crystal & symmetry & functional & result \\
\hline
orthorhombic B6 K3 Nb2 O18 Ta1 & Pmn2$_1$ & HSE06, on the structure from r2SCAN & HSE06 electronic dielectric constant 2.97 \\
tetragonal intermetallic SrPd$_2$Al$_2$ & P4/nmm & DFT (r2SCAN) & crystal density 5.87 g/cm3; energy relative to competing phases 14 meV atom⁻¹; cohesive energy per atom 4.21 eV atom⁻¹; density of states at the Fermi level 0.49 per eV per atom \\
Hf3Bi & P42/n & r2SCAN+rVV10 & crystal density 13.57 g/cm3; energy relative to competing phases 64 meV atom⁻¹; cohesive energy per atom 5.80 eV atom⁻¹; density of states at the Fermi level 0.56 per eV per atom \\
trigonal intermetallic CoNiPt & P3$_1$12 & phonons alone in PBEsol, with the spins held in order, at 300 K & phonon-limited electrical resistivity at room temperature 3.63 μΩ-cm; electron mean free path due to electron-phonon scattering at room temperature 48.2 nm \\